DFT results

According to DFT (r2SCAN), SrRh6SiAs3 (P-6m2) has an electron occupation of the 4d subshell per rhodium atom of 8.4, a band center ε_4d − EF of occupied Rh states of -2.95 eV, an electron occupation of the 3p subshell per silicon atom of 2.7, a band center ε_3p − EF of occupied Si states of -4.79 eV, an electron occupation of the 4s subshell per arsenic atom of 1.6 and a band center ε_4s − EF of occupied As states of -12.16 eV.

According to DFT (r2SCAN), CaAl2P2 (P63/mmc) has a Vzz at the Ca nucleus of -0.043 ×10²¹ V/m², a ηQ(Ca) of 0.00, a modulus of the calcium nuclear quadrupole coupling e²Qq/h of 0.043 MHz, a highest Ca NQR frequency of 0.009 MHz, a Vzz at the Al nucleus of -2.76 ×10²¹ V/m² and a ηQ(Al) of 0.00.

At the DFT (r2SCAN) level, Tm3O4Cl (Cmcm) shows an effective electron mass in the a direction of 0.37 m_0, an electron effective mass along c of 0.47 m_0 and an electron m* (∥ b) of 0.58 m_0.

At the DFT (r2SCAN) level, RbUO3Br (P21/m) shows an average net Bader charge per Rb atom of 0.89 e, an average net Bader charge per U atom of 2.96 e, an average net Bader charge per O atom of -1.05 e and an average net Bader charge per Br atom of -0.69 e.

According to DFT (r2SCAN), Y5MgAu4 (P4/mmm) has a density of states at the Fermi level with spin-orbit coupling of 0.63 per eV per atom.

At the r2SCAN+rVV10 level, Cs2YbInI6 (Fm-3m) shows a Vzz at the Cs nucleus of -0.02 ×10²¹ V/m², a Vzz at the In nucleus of -0.05 ×10²¹ V/m², a ηQ(In) of 0.00, a modulus of the indium nuclear quadrupole coupling e²Qq/h of 0.897 MHz, a highest In NQR frequency of 0.149 MHz and a Vzz at the I nucleus of 24.3 ×10²¹ V/m².

According to DFT (r2SCAN), LaZrNi10 (Pmmm) has a g(EF) of 0.71 per eV per atom.

At the r2SCAN+rVV10 level, C12H14N2O3S (P-1) shows a ⟨V_Bader⟩(C) of 9.0 Å3, a ⟨V_Bader⟩(H) of 5.6 Å3, a ⟨V_Bader⟩(O) of 16.2 Å3, a ⟨V_Bader⟩(N) of 12.8 Å3 and a ⟨V_Bader⟩(S) of 31.0 Å3.

At the DFT (r2SCAN) level, Zr2Rh5Ir (Pbam) shows a real part of the relative permittivity at 633 nm of -8.5 and an imaginary permittivity ε″ at 633 nm of 24.

According to hybrid DFT (HSE06), NaLiNbCl6 (P-31c) has a magnitude of the largest Nb magnetic moment within atomic spheres of 0.64 Bohr magnetons.

At the DFT (r2SCAN) level, CaCu4Al6 (P-6m2) shows a ρλ product along the least favorable axis of 23.9 ×10⁻¹⁶ Ω m².

According to DFT (r2SCAN), VSi (P213) has a bulk modulus of 189 GPa.

At the DFT (r2SCAN) level, Co2Rh3Ir3 (Immm) shows an electron occupation of the 3d subshell per cobalt atom of 7.6, a band center ε_3d − EF of occupied Co states of -2.88 eV, an electron occupation of the 4d subshell per rhodium atom of 8.2, a band center ε_4d − EF of occupied Rh states of -3.34 eV, an electron occupation of the 5d subshell per iridium atom of 7.9 and a band center ε_5d − EF of occupied Ir states of -3.64 eV.

According to DFT (r2SCAN), LaCr2P2 (I4/mmm) has an ε2^inter(3 eV) of 11 and an ε2^inter(5 eV) of 8.9.

At the DFT (r2SCAN) level, Mg6HgPb2 (P-62m) shows a bandwidth of hyperbolic dispersion of 0.45 eV and a ⟨ε2^inter⟩ (800–2500 nm) of 25.

According to DFT (r2SCAN), La4Ni2Cu5 (P2/m) has an ε2^inter(3 eV) of 11 and an ε2^inter(5 eV) of 5.2.